[PET-OMat-S (machine-learned potential)] InCrO2 [C2/m]: modulus of rigidity (Hill average) = 66.66 GPa, Young's modulus E in the Hill approximation = 170.9 GPa, Poisson's ratio νH in the Hill approximation = 0.282, speed of sound (longitudinal, polycrystalline) = 5.959 km/s, S-wave velocity of the polycrystalline material = 3.286 km/s, ΘD (elastic) = 459.4 K
[MACE-MPA-0+D3(BJ) (machine-learned potential)] Cu2InTe4Y [P2/m]: modulus of rigidity (Hill average) = 17.08 GPa, Young's modulus E in the Hill approximation = 45.21 GPa, Poisson's ratio νH in the Hill approximation = 0.323, speed of sound (longitudinal, polycrystalline) = 3.164 km/s, S-wave velocity of the polycrystalline material = 1.617 km/s, ΘD (elastic) = 180.4 K
[EAM (force field)] Cu4Ag5 [I4/mmm]: modulus of rigidity (Hill average) = 35.22 GPa, Young's modulus E in the Hill approximation = 96.12 GPa, single-crystal elastic constant C11 = 178.7 GPa, single-crystal elastic constant C12 = 70.19 GPa, single-crystal elastic constant C13 = 105.3 GPa, single-crystal elastic constant C33 = 144.3 GPa
[EAM (force field)] Fe2Ni7 [P-62m]: modulus of rigidity (Hill average) = 36.21 GPa, Young's modulus E in the Hill approximation = 102.5 GPa, single-crystal elastic constant C11 = 365.1 GPa, single-crystal elastic constant C12 = 188.3 GPa, single-crystal elastic constant C13 = 99.58 GPa, single-crystal elastic constant C33 = 333.4 GPa
[PET-OMat-S (machine-learned potential)] Co5Cr [P-62m]: modulus of rigidity (Hill average) = 109.2 GPa, Young's modulus E in the Hill approximation = 261.1 GPa, single-crystal elastic constant C11 = 306.6 GPa, single-crystal elastic constant C12 = 87.48 GPa, single-crystal elastic constant C13 = 44.84 GPa, single-crystal elastic constant C33 = 319.5 GPa
[PET-OMAD-S+D3(BJ) (machine-learned potential)] AlPSSi [P3m1]: modulus of rigidity (Hill average) = 31.44 GPa, Young's modulus E in the Hill approximation = 77.53 GPa, single-crystal elastic constant C11 = 136.4 GPa, single-crystal elastic constant C12 = 28.47 GPa, single-crystal elastic constant C13 = 20.60 GPa, single-crystal elastic constant C33 = 59.27 GPa
[PET-OMat-S (machine-learned potential)] PbSn4CdSe6 [P2/m]: modulus of rigidity (Hill average) = 19.61 GPa, Young's modulus E in the Hill approximation = 51.69 GPa, Poisson's ratio νH in the Hill approximation = 0.318, speed of sound (longitudinal, polycrystalline) = 3.397 km/s, S-wave velocity of the polycrystalline material = 1.755 km/s, ΘD (elastic) = 193.6 K
[SevenNet-l3i5 (machine-learned potential)] BaPbGa4O8 [Pm]: modulus of rigidity (Hill average) = 29.42 GPa, Young's modulus E in the Hill approximation = 76.42 GPa, Poisson's ratio νH in the Hill approximation = 0.299, speed of sound (longitudinal, polycrystalline) = 4.326 km/s, S-wave velocity of the polycrystalline material = 2.318 km/s, ΘD (elastic) = 304.1 K